MACE-MPA-0 (machine-learned potential) run on GeSiCSn (space group R3m), uniaxial strain ∥ [0001]: +1% finished: energy relative to the unstrained cell = 0.794 meV/atom, uniaxial stress, positive in tension = 1.333 GPa
GGA-PBEsol run on ordered Cd0.5Zn0.5S0.5Se0.5 (space group R3m), (0001) biaxial strain, ε = -0.5% finished: energy relative to the unstrained cell = 0.372 meV/atom, mean in-plane stress, positive in tension = -0.512 GPa
MACE-MPA-0 (machine-learned potential) run on ordered Hf0.5Ti0.5GeO4 (space group Pm), uniaxial strain ∥ [010]: +0.8% (remark: doubtful) finished: energy relative to the unstrained cell = 0.436 meV/atom, uniaxial stress, positive in tension = 1.001 GPa
MACE-MPA-0 (machine-learned potential) run on ordered ZnSn0.5Ge0.5O3 (space group R3), (0001) biaxial strain, ε = +1.5% finished: energy relative to the unstrained cell = 5.500 meV/atom, mean in-plane stress, positive in tension = 5.191 GPa
GGA-PBE run on ordered Sc0.5In0.5N (space group R-3m), (0001)-plane biaxial strain: +2%, cell clamped out of plane finished: energy relative to the unstrained cell = 12.73 meV/atom, mean in-plane stress, positive in tension = 8.309 GPa
PET-MAD-S 1.6 (machine-learned potential) run on ordered Sn0.5Ge0.5Se0.5Te0.5, nanosheet, in-plane uniaxial ε = -0.8%, ⊥ shortest lattice translation (remark: doubtful: it relaxed to a cell whose proportions differ from the given one's by over 8%) finished: energy relative to the unstrained cell = 0.008 meV/atom, uniaxial stress, positive in tension = -0.022 N/m
r²SCAN run on high-temperature clinoenstatite (magnesium metasilicate) (space group C2/c), (001) biaxial strain, ε = -3% (remark: doubtful) finished: energy relative to the unstrained cell = 12.67 meV/atom
MACE-MPA-0 (machine-learned potential) run on Co2Pt3PdNi2 (space group Pmm2), (100) biaxial strain, ε = -1% finished: energy relative to the unstrained cell = 2.362 meV/atom, mean in-plane stress, positive in tension = -2.874 GPa
GGA-PBEsol run on lithium chloride (space group P6_3mc), (0001) biaxial strain, ε = -1.6% finished: energy relative to the unstrained cell = 1.415 meV/atom, mean in-plane stress, positive in tension = -0.631 GPa
LDA run on ordered TiGa0.25Al0.75 (space group Pmmm), (010) biaxial strain, ε = +0.5% (remark: doubtful: it includes the strain energy of another functional's geometry) finished: energy relative to the unstrained cell = 5.451 meV/atom
r²SCAN run on SnSi7 (space group Cm), +3% uniaxial strain along [100] finished: energy relative to the unstrained cell = 8.778 meV/atom, uniaxial stress, positive in tension = 4.324 GPa
GGA-PBEsol run on FeSeS (space group Pmn2_1), (100) biaxial strain, ε = +1.2% finished: energy relative to the unstrained cell = 3.959 meV/atom, mean in-plane stress, positive in tension = 3.756 GPa
GFN1-xTB (tight binding) run on ordered In0.5Ga0.25Al0.25N (space group Pm), uniaxial strain ∥ [010]: +1% finished: energy relative to the unstrained cell = 0.461 meV/atom, uniaxial stress, positive in tension = 0.992 GPa
SevenNet-l3i5 (machine-learned potential) run on CoWP (space group Pnma), (001) biaxial strain, ε = -0.5% finished: energy relative to the unstrained cell = 0.573 meV/atom, mean in-plane stress, positive in tension = -1.496 GPa
MACE-MPA-0 (machine-learned potential) run on W2Mo3N5 (space group P-6m2), +0.8% uniaxial strain along [0001] finished: energy relative to the unstrained cell = 1.547 meV/atom, uniaxial stress, positive in tension = 6.287 GPa
GGA-PBEsol run on ordered In0.25Ga0.5Sc0.25N (space group P3m1), uniaxial strain ∥ [0001]: +0.5% finished: energy relative to the unstrained cell = 0.214 meV/atom, uniaxial stress, positive in tension = 1.113 GPa
PBE+D3(BJ) run on ordered HfS0.5SeTe0.5 (space group Cm), +2.4% uniaxial deformation along [001], cell otherwise fixed finished: energy relative to the unstrained cell = 4.214 meV/atom, uniaxial stress, positive in tension = 2.450 GPa
PBE+D3(BJ) run on Hf2ZrSnS8 (space group P2/m), (001) biaxial strain, ε = +1.2% finished: energy relative to the unstrained cell = 2.616 meV/atom, mean in-plane stress, positive in tension = 1.742 GPa
rev-vdW-DF2 run on beta-tin selenide, (010) biaxial strain, ε = +0.8% finished: energy relative to the unstrained cell = 1.226 meV/atom, mean in-plane stress, positive in tension = 0.940 GPa
MACE-MPA-0 (machine-learned potential) run on SnGeSi2O8 (space group C2), -2.4% biaxial strain in the (100) plane finished: energy relative to the unstrained cell = 2.283 meV/atom, mean in-plane stress, positive in tension = -0.915 GPa
PBE0 run on hexagonal indium nitride, (0001) biaxial strain, ε = +3% (remark: doubtful: it includes the strain energy of another functional's geometry) finished: energy relative to the unstrained cell = 19.17 meV/atom
GGA-PBE run on ordered In0.4Ga0.6Sb (space group R3m), (0001) biaxial strain, ε = -2% finished: energy relative to the unstrained cell = 7.578 meV/atom, mean in-plane stress, positive in tension = -1.902 GPa
PET-OMat-S (machine-learned potential) run on TiNbMo2 (space group C2/m), +4.5% [001]/[010] shear strain finished: energy relative to the unstrained cell = 5.690 meV/atom, shear stress = 2.506 GPa
TPSS run on Ga2AlAs3 (space group I-4m2), uniaxial strain ∥ [110]: +1% finished: energy relative to the unstrained cell = 0.513 meV/atom, uniaxial stress, positive in tension = 0.768 GPa